## BaTiO3 (perovskite, 8 f.u. cell, 2 Ca in place of Ba, 2 Hf in place of Ti), quasi-random site occupation (one cell), zero-stress geometry
PBEsol results
remark: not checked against measurements
energy relative to 0.75 perovskite BaTiO3 + 0.25 perovskite CaHfO3: 115.0 meV per formula unit